Simulation summary

SiO₂(101) (α-cristobalite, 4.9 single silanols/nm²), band of the antisymmetric Al-O stretch of OH bonded to Al (one mode per cell) at the reacting site before the step Al-O-H* + HfCl4 → Al-O-HfCl3* + HCl (earlier: AlMe3 monomer binds at O-H and loses Me as CH4, then H2O replaces the grafted group's Me with OH, releasing CH4 (twice)), lateral cell size 1.6 nm² by rev-vdW-DF2 (remark: not checked against measurements) → IR intensity per cell with the field normal to the surface 9.0 km/mol
N2O adsorbed on fluorinated anatase TiO2(101), with 5.2 terminal F and 5.2 bridging F per nm², coverage 0.86 per nm², intact by rev-vdW-DF2//r²SCAN+rVV10 (remark: not checked against measurements) → adsorption energy E_ads (negative = exothermic) -0.16 eV
theta-Al₂O₃, nitrogen interstitial migration, path: the lowest for long-range travel along one line, charge -1 by PBEsol (remark: not checked against measurements) → minimum eigenvalue of ΔPij = Pij(saddle) − ⟨Pij(ground state)⟩, averaged over orientations, P being the elastic dipole tensor (positive for expansion) -6.2 eV, ΔP2 (ΔP1 ≤ ΔP2 ≤ ΔP3), principal values of the saddle-point elastic dipole minus the orientation-averaged ground-state dipole, positive = expansive -2.5 eV, maximum eigenvalue of the elastic dipole difference P_saddle − ⟨Pgs⟩, with ⟨ ⟩ the average over orientations (positive = expansive) 4.6 eV
gas-phase oxidative addition of Cl₂ to Pt(CH₃)₂(CO) to form Pt(CH₃)₂Cl₂(CO) by ωB97M-V//ωB97X-D3(BJ) (remark: this method missed its lab check on transition metals' reaction enthalpies) → enthalpy of reaction at 298 K -223.7 kJ/mol, free enthalpy of reaction ΔrG at 100 °C and 1 bar -166.4 kJ/mol, free enthalpy of reaction ΔrG at 200 °C and 1 bar -151.0 kJ/mol, free enthalpy of reaction ΔrG at 300 °C and 1 bar -135.7 kJ/mol, free enthalpy of reaction ΔrG at 400 °C and 1 bar -120.6 kJ/mol